DD-PBE0 on HSE06 geometries run on wurtzite gallium nitride (space group P6_3mc), phosphorus-iron pair (P_N–Fe_Ga), charge +1, spin 2, about C3v symmetry, nucleus: Fe with 3 N at 1.91 Å and 1 P at 2.22 Å, part of the defect and with the most spin (remark: transition-metal guests' couplings missed their lab check; may be spin-contaminated; the orbital term is left out, and may be large) finished: ⁵⁷Fe Fermi contact coupling = -10.3 MHz, ⁵⁷Fe dipolar hyperfine parameter A_dip (A∥ = A_iso + 2A_dip) = -3.17 MHz
r²SCAN on HSE06 geometries run on monoclinic gallium(III) oxide, iron-calcium pair (Fe_Ga–Ca_Ga), charge +1, spin 3/2, on the Ga site with 6 O at a mean 2.00 Å and the Ga site with 6 O at a mean 2.00 Å, about C1 symmetry, nucleus: Fe with 6 O at 1.74 to 1.96 Å, part of the defect and with the most spin (remark: transition-metal guests' couplings missed their lab check; the ground state is unsure; the orbital term is left out, and may be large) finished: ⁵⁷Fe Fermi contact coupling = -12.2 MHz, ⁵⁷Fe dipolar hyperfine parameter A_dip (A∥ = A_iso + 2A_dip) = -0.56 MHz